MnI2 in P-3m1 | rev-vdW-DF2 (remark: not the ground state) | lowest optical phonon frequency at Γ (imaginary shown as negative): 63.27 cm⁻¹
monoclinic Hf₃Ti₂MoN₆ in Pm, ε_biax = -0.8% in the (010) plane | r2SCAN | maximum first-shell bond length around nitrogen: 2.300 angstrom | ε_⊥ (normal to the (010) plane): 0.548 %
HfRh3 in Pm-3m, at 8 GPa | PBE | calculated VBM–CBM gap: 0.00 eV [experiment: HfRh3 (Cu3Au type, Pm-3m) at ambient pressure: band gap = 0 eV (a metal, no gap)]
hexagonal InGaSSe in P6̄m2 | LDA | lowest optical phonon frequency at Γ (imaginary shown as negative): 20.21 cm⁻¹
Ge2Bi2Te5 in Cm, -1% biaxial strain in the (010) plane | PBEsol (remark: doubtful: the k-points may have missed a band edge, or a crossing of bands) | calculated VBM–CBM gap: 0.16 eV
MnP-type NiSi in Pnma, +2% biaxial strain in the (001) plane | PBE | DOS within ~0.2 eV of E_F: 0.264 states/eV per atom | E_strained − E_unstrained: 7.710 meV per atom | mean in-plane stress σ_∥ (positive = tensile): 5.146 GPa
orthorhombic Sc₂SnO₅ in Pnma | SevenNet-l3i5 (machine-learned potential) (remark: without LO-TO splitting) | highest phonon wavenumber at q = 0 (without LO–TO splitting): 834 cm⁻¹
BiSbSe3, sheet, +4% biaxial strain in its plane | rev-vdW-DF2 (remark: doubtful) | electron affinity (EA): 5.80 eV
monoclinic Sc₃BAlN₅ in Cm | PBEsol | direction-averaged hole mass m_h (harmonic mean): 0.610 m_e | isotropic shear modulus μ (Hill approximation): 94.90 GPa | VRH Young's modulus: 243.2 GPa | VRH Poisson's ratio: 0.281 | v_L (polycrystal): 8.938 km s⁻¹
cubic Ge₅SiN₈ in F4̄3m, ε_biax = -3% in the (001) plane | PBE+D3(BJ) | calculated lowest direct bandgap: 1.797 eV
orthorhombic Fe₂CoNi in Cmmm | PBEsol | atomic volume: 10.8 Å³ per atom
rhombohedral HgZn₄S₅ in R3m | PBEsol | formation energy from the elements: -0.66 eV per atom
orthorhombic ZnSb, +2% uniaxial deformation along [100] | HSE06 | calculated VBM–CBM gap: 0.66 eV [experiment: unstrained ZnSb (Pbca): band gap = 0.56 eV]
Ga4Se3S in P3m1 | vdW-DF | average electron effective mass: 0.14 m_e
SnZr2CGe2 in I-4m2, -1.5% biaxial strain in the (001) plane | r2SCAN | ε_⊥ (normal to the (001) plane): 2.217 %
trigonal CdHgZn₂S₄ in P3m1, in the MgHgZn₂S₄ lattice | HSE06@PBE | calculated lowest direct bandgap: 1.656 eV
monoclinic TiMo₂VTe₈ in Pm, -3.6% biaxial strain in (001), no Poisson relaxation | PBE+D3(BJ) | calculated VBM–CBM gap: 0.00 eV
rhombohedral Al₄Ga₃As₇ in R3m, +2.25% shear deformation between [11̄00] and [0001] | LDA | average electron effective mass: 0.05 m_e
tetragonal MnO₂ in P4₂nm | PBE+U | magnetic moment: 0.00 μB per atom
orthorhombic Cs₂PbCdBr₆ in Pmm2 | PBE | atomic volume: 38.4 Å³ per atom
trigonal HfCrN₂ in P3̄m1 | r2SCAN | calculated VBM–CBM gap: 0.00 eV
Cr2Te3 in R-3 | PBEsol | a-axis lattice constant: 6.768 angstrom | unit cell dimension c: 17.92 angstrom | calculated density: 6.823 g cm⁻³ | mean distance to the closest neighbouring atom: 2.683 angstrom | minimum distance from Cr to its nearest neighbors: 2.679 angstrom | maximum first-shell bond length around chromium: 3.060 angstrom [experiment: Cr2Te3 (P-31c): density = 7 g/cm³]
VSnSe4, sheet, -0.75% biaxial strain in its plane | PW91 | DOS within ~0.2 eV of E_F: 0.529 states/eV per atom | spin polarization near the Fermi level: 68.15 % | maximum site-projected spin moment: 1.284 Bohr magnetons | E_strained − E_unstrained: 1.034 meV per atom | average in-plane stress σ_2D (+ tensile, − compressive): -0.584 N/m
BiInSe₃, two-dimensional structure, uniaxial strain ε_yy = +3.6%, y in-plane and ⊥ shortest lattice vector | PBE | a-axis lattice constant: 4.034 angstrom | cell parameter along the b axis: 7.371 angstrom | mean distance to the closest neighbouring atom: 2.793 angstrom | geometric thickness (center to center of the outermost atoms): 6.767 angstrom | minimum distance from Se to its nearest neighbors: 2.729 angstrom | maximum first-shell bond length around selenium: 3.174 angstrom
BiSb₅Se₂Te₇, two-dimensional structure | LAK | calculated lowest direct bandgap: 0.983 eV
rhombohedral InGaAl₂O₆ in R3 | SevenNet-l3i5 (machine-learned potential) (remark: without LO-TO splitting) | highest phonon wavenumber at q = 0 (without LO–TO splitting): 670 cm⁻¹
MoSeTe in P3m1, at 2 GPa | LDA | density of states at the Fermi energy: 0.310 states/eV per atom | average band velocity magnitude at E_F: 3.324 10⁵ m/s
trigonal VSnS₃Se in P3m1, -3.6% uniaxial deformation along [11̄00] | PBE+D3(BJ) | mean transverse normal strain: 1.098 %
tetragonal Rb₂CaSnBr₆ in P4/mmm | PBE | formation energy from the elements: -1.64 eV per atom
Cu3PS4 in Pmn21, +4.5% shear strain between [100] and [001] | PET-MAD-S 1.6+D3(BJ) (machine-learned potential) | E_strained − E_unstrained: 3.343 meV per atom | shear stress: 1.408 GPa
cubic Y₃Ni₆Si₂ in Im3̄m, -1.2% uniaxial deformation along [111] | PBE | E_strained − E_unstrained: 1.503 meV per atom
rhombohedral Bi₃Sb₅ in R3m, ε_biax = -1.5% in the (0001) plane | PBEsol | atomic volume: 31.4 Å³ per atom